Calculated properties

K<sub>3</sub>Bi<sub>3</sub>SnTe<sub>8</sub> (R-3m), 119Sn Mössbauer spectrum / r2SCAN+rVV10 / isomer shift (IS) at the Sn site relative to CaSnO<sub>3</sub> or SnO<sub>2</sub>: 1.67 mm/s / electric quadrupole splitting at the tin nucleus: -0.02 mm/s / zz component of the Sn electric-field-gradient tensor in its principal axis system: 0.186 ×10²¹ V/m² / η<sub>Q</sub>(Sn): 0.00
AuIn<sub>6</sub>Sn<sub>2</sub> (P-62m), 119Sn Mössbauer spectrum / DFT-r2SCAN / isomer shift (IS) at the Sn site relative to CaSnO<sub>3</sub> or SnO<sub>2</sub>: 2.46 mm/s / electric quadrupole splitting at the tin nucleus: -0.25 mm/s / zz component of the Sn electric-field-gradient tensor in its principal axis system: 3.07 ×10²¹ V/m² / η<sub>Q</sub>(Sn): 0.00
Sn<sub>2</sub>BiAs (R-3m), 119Sn Mössbauer spectrum / r2SCAN+rVV10 / isomer shift (IS) at the Sn site relative to CaSnO<sub>3</sub> or SnO<sub>2</sub>: 2.61 mm/s / electric quadrupole splitting at the tin nucleus: 0.02 mm/s
Ta<sub>2</sub>V<sub>3</sub>Sn (P6<sub>3</sub>/mmc), 119Sn Mössbauer spectrum / DFT-r2SCAN / isomer shift (IS) at the Sn site relative to CaSnO<sub>3</sub> or SnO<sub>2</sub>: 1.45 mm/s / electric quadrupole splitting at the tin nucleus: 0.82 mm/s / zz component of the Sn electric-field-gradient tensor in its principal axis system: -9.93 ×10²¹ V/m² / η<sub>Q</sub>(Sn): 0.00
HfSnSe<sub>4</sub> (P2/m), 119Sn Mössbauer spectrum / r2SCAN+rVV10 / isomer shift (IS) at the Sn site relative to CaSnO<sub>3</sub> or SnO<sub>2</sub>: 1.43 mm/s / electric quadrupole splitting at the tin nucleus: -0.56 mm/s / zz component of the Sn electric-field-gradient tensor in its principal axis system: 6.69 ×10²¹ V/m² / η<sub>Q</sub>(Sn): 0.13
CaAu<sub>4</sub>Ga<sub>2</sub>Sn (R-3m), 119Sn Mössbauer spectrum / DFT-r2SCAN / isomer shift (IS) at the Sn site relative to CaSnO<sub>3</sub> or SnO<sub>2</sub>: 2.29 mm/s / electric quadrupole splitting at the tin nucleus: -0.02 mm/s / zz component of the Sn electric-field-gradient tensor in its principal axis system: 0.26 ×10²¹ V/m² / η<sub>Q</sub>(Sn): 0.00
Nb6SnSb (Amm2), 119Sn Mössbauer spectrum / DFT-r2SCAN / isomer shift (IS) at the Sn site relative to CaSnO<sub>3</sub> or SnO<sub>2</sub>: 1.44 mm/s / electric quadrupole splitting at the tin nucleus: -0.15 mm/s / zz component of the Sn electric-field-gradient tensor in its principal axis system: 1.65 ×10²¹ V/m² / η<sub>Q</sub>(Sn): 0.72
CaCu9Sn2 (P4/mbm), 119Sn Mössbauer spectrum / DFT-r2SCAN / isomer shift (IS) at the Sn site relative to CaSnO<sub>3</sub> or SnO<sub>2</sub>: 1.61 mm/s / electric quadrupole splitting at the tin nucleus: 0.43 mm/s / zz component of the Sn electric-field-gradient tensor in its principal axis system: -4.84 ×10²¹ V/m² / η<sub>Q</sub>(Sn): 0.72
YMg<sub>2</sub>Sn (P4/mmm), 119Sn Mössbauer spectrum / DFT-r2SCAN / isomer shift (IS) at the Sn site relative to CaSnO<sub>3</sub> or SnO<sub>2</sub>: 1.81 mm/s / electric quadrupole splitting at the tin nucleus: -1.36 mm/s / zz component of the Sn electric-field-gradient tensor in its principal axis system: 16.4 ×10²¹ V/m² / η<sub>Q</sub>(Sn): 0.00
CsBa2SnS4 (Cmcm), 119Sn Mössbauer spectrum / r2SCAN+rVV10 / isomer shift (IS) at the Sn site relative to CaSnO<sub>3</sub> or SnO<sub>2</sub>: 2.20 mm/s / electric quadrupole splitting at the tin nucleus: 0.73 mm/s / zz component of the Sn electric-field-gradient tensor in its principal axis system: -7.90 ×10²¹ V/m² / η<sub>Q</sub>(Sn): 0.83
NiGa<sub>2</sub>SnO<sub>6</sub> (R3), 119Sn Mössbauer spectrum / DFT-r2SCAN / isomer shift (IS) at the Sn site relative to CaSnO<sub>3</sub> or SnO<sub>2</sub>: 0.25 mm/s / electric quadrupole splitting at the tin nucleus: -0.32 mm/s / zz component of the Sn electric-field-gradient tensor in its principal axis system: 3.88 ×10²¹ V/m² / η<sub>Q</sub>(Sn): 0.00
Rb<sub>2</sub>SnBrCl<sub>5</sub> (I4mm), 119Sn Mössbauer spectrum / r2SCAN+rVV10 / isomer shift (IS) at the Sn site relative to CaSnO<sub>3</sub> or SnO<sub>2</sub>: 0.72 mm/s / electric quadrupole splitting at the tin nucleus: 0.03 mm/s / zz component of the Sn electric-field-gradient tensor in its principal axis system: -0.38 ×10²¹ V/m² / η<sub>Q</sub>(Sn): 0.00
Hf<sub>2</sub>Pt<sub>2</sub>Sn (P4/mbm), 119Sn Mössbauer spectrum / DFT-r2SCAN / isomer shift (IS) at the Sn site relative to CaSnO<sub>3</sub> or SnO<sub>2</sub>: 1.61 mm/s / electric quadrupole splitting at the tin nucleus: -0.29 mm/s / zz component of the Sn electric-field-gradient tensor in its principal axis system: 3.46 ×10²¹ V/m² / η<sub>Q</sub>(Sn): 0.00
ScCo<sub>2</sub>Sn (P6<sub>3</sub>/mmc), 119Sn Mössbauer spectrum / DFT-r2SCAN / isomer shift (IS) at the Sn site relative to CaSnO<sub>3</sub> or SnO<sub>2</sub>: 1.32 mm/s / electric quadrupole splitting at the tin nucleus: 0.54 mm/s / zz component of the Sn electric-field-gradient tensor in its principal axis system: -6.28 ×10²¹ V/m² / η<sub>Q</sub>(Sn): 0.53
TlCuSnTe<sub>3</sub> (P2<sub>1</sub>/m), 119Sn Mössbauer spectrum / r2SCAN+rVV10 / isomer shift (IS) at the Sn site relative to CaSnO<sub>3</sub> or SnO<sub>2</sub>: 2.17 mm/s / electric quadrupole splitting at the tin nucleus: 0.23 mm/s / zz component of the Sn electric-field-gradient tensor in its principal axis system: -2.69 ×10²¹ V/m² / η<sub>Q</sub>(Sn): 0.30
La5Ir2Sn (I4/mcm), 119Sn Mössbauer spectrum / DFT-r2SCAN / isomer shift (IS) at the Sn site relative to CaSnO<sub>3</sub> or SnO<sub>2</sub>: 1.83 mm/s / electric quadrupole splitting at the tin nucleus: 0.28 mm/s / zz component of the Sn electric-field-gradient tensor in its principal axis system: -3.34 ×10²¹ V/m² / η<sub>Q</sub>(Sn): 0.00
Li2PbSnCl6 (R3), 119Sn Mössbauer spectrum / r2SCAN+rVV10 / isomer shift (IS) at the Sn site relative to CaSnO<sub>3</sub> or SnO<sub>2</sub>: 4.11 mm/s / electric quadrupole splitting at the tin nucleus: 0.55 mm/s / zz component of the Sn electric-field-gradient tensor in its principal axis system: -6.62 ×10²¹ V/m² / η<sub>Q</sub>(Sn): 0.00
La<sub>3</sub>AuSnS<sub>7</sub> (P6<sub>3</sub>), 119Sn Mössbauer spectrum / DFT-r2SCAN / isomer shift (IS) at the Sn site relative to CaSnO<sub>3</sub> or SnO<sub>2</sub>: 1.33 mm/s / electric quadrupole splitting at the tin nucleus: 0.32 mm/s / zz component of the Sn electric-field-gradient tensor in its principal axis system: -3.91 ×10²¹ V/m² / η<sub>Q</sub>(Sn): 0.00
Cu<sub>2</sub>CoSnSe<sub>4</sub> (I-4), 119Sn Mössbauer spectrum / DFT-r2SCAN / isomer shift (IS) at the Sn site relative to CaSnO<sub>3</sub> or SnO<sub>2</sub>: 1.98 mm/s / electric quadrupole splitting at the tin nucleus: 0.05 mm/s / zz component of the Sn electric-field-gradient tensor in its principal axis system: -0.60 ×10²¹ V/m² / η<sub>Q</sub>(Sn): 0.10
NiSn<sub>4</sub> (P4/mmm), 119Sn Mössbauer spectrum / DFT-r2SCAN / isomer shift (IS) at the Sn site relative to CaSnO<sub>3</sub> or SnO<sub>2</sub>: 2.27 mm/s / electric quadrupole splitting at the tin nucleus: -0.62 mm/s / zz component of the Sn electric-field-gradient tensor in its principal axis system: 7.15 ×10²¹ V/m² / η<sub>Q</sub>(Sn): 0.57
Mg3RuIr2Sn3 (P-62m), 119Sn Mössbauer spectrum / DFT-r2SCAN / isomer shift (IS) at the Sn site relative to CaSnO<sub>3</sub> or SnO<sub>2</sub>: 1.67 mm/s / electric quadrupole splitting at the tin nucleus: -1.17 mm/s / zz component of the Sn electric-field-gradient tensor in its principal axis system: 12.5 ×10²¹ V/m² / η<sub>Q</sub>(Sn): 0.91
Ti10Sn6Si (P-31m), 119Sn Mössbauer spectrum / DFT-r2SCAN / isomer shift (IS) at the Sn site relative to CaSnO<sub>3</sub> or SnO<sub>2</sub>: 1.69 mm/s / electric quadrupole splitting at the tin nucleus: -1.05 mm/s / zz component of the Sn electric-field-gradient tensor in its principal axis system: 11.3 ×10²¹ V/m² / η<sub>Q</sub>(Sn): 0.88
Tl2SnTe3 (Pnma), 119Sn Mössbauer spectrum / r2SCAN+rVV10 / isomer shift (IS) at the Sn site relative to CaSnO<sub>3</sub> or SnO<sub>2</sub>: 1.95 mm/s / electric quadrupole splitting at the tin nucleus: -0.50 mm/s / zz component of the Sn electric-field-gradient tensor in its principal axis system: 6.04 ×10²¹ V/m² / η<sub>Q</sub>(Sn): 0.22
Y4SnSb3 (Pm-3m), 119Sn Mössbauer spectrum / r2SCAN+rVV10 / isomer shift (IS) at the Sn site relative to CaSnO<sub>3</sub> or SnO<sub>2</sub>: 2.00 mm/s / electric quadrupole splitting at the tin nucleus: 0.00 mm/s